DFT-r2SCAN gives pyrite-type PdAs2 a second-order elastic constant C11 of 254 GPa, a second-order elastic constant C12 of 56.9 GPa and a second-order elastic constant C44 of 49.3 GPa.
DFT-r2SCAN predicts that BaLa2Ta2N6 (I4/mmm) has a second-order elastic constant C11 of 234 GPa, a second-order elastic constant C12 of 129 GPa, a second-order elastic constant C13 of 74.7 GPa, a second-order elastic constant C33 of 208 GPa, a second-order elastic constant C44 of 62.0 GPa and a second-order elastic constant C66 of 125 GPa.
DFT-r2SCAN gives Y2ScCu4Si4 (Immm, #71) a second-order elastic constant C44 of 82.0 GPa, a second-order elastic constant C55 of 84.1 GPa and a second-order elastic constant C66 of 97.8 GPa.
DFT-r2SCAN gives TbRhSb (Pnma, #62) a second-order elastic constant C11 of 167 GPa, a second-order elastic constant C12 of 68.1 GPa, a second-order elastic constant C13 of 74.7 GPa, a second-order elastic constant C22 of 197 GPa, a second-order elastic constant C23 of 133 GPa and a second-order elastic constant C33 of 191 GPa.
DFT-r2SCAN gives Ga4GeS7 (Pc, #7) a second-order elastic constant C44 of 21.3 GPa, a second-order elastic constant C55 of 14.7 GPa, a second-order elastic constant C66 of 17.2 GPa, a second-order elastic constant C15 of -1.2 GPa, a second-order elastic constant C25 of -0.4 GPa and a second-order elastic constant C35 of -3.5 GPa.
DFT-r2SCAN gives SrSc2Si3O10 (P21/m, #11) a second-order elastic constant C44 of 50.3 GPa, a second-order elastic constant C55 of 68.2 GPa, a second-order elastic constant C66 of 58.5 GPa, a second-order elastic constant C15 of -13.5 GPa, a second-order elastic constant C25 of 11.5 GPa and a second-order elastic constant C35 of -16.2 GPa.
r2SCAN+U predicts that NiMoO4 (P21/c, #14) has a second-order elastic constant C46 of -0.9 GPa.
DFT-r2SCAN gives Ca2Ga3Sn (Cm, #8) a second-order elastic constant C11 of 76.7 GPa, a second-order elastic constant C12 of 37.4 GPa, a second-order elastic constant C13 of 28.4 GPa, a second-order elastic constant C22 of 89.0 GPa, a second-order elastic constant C23 of 35.9 GPa and a second-order elastic constant C33 of 95.8 GPa.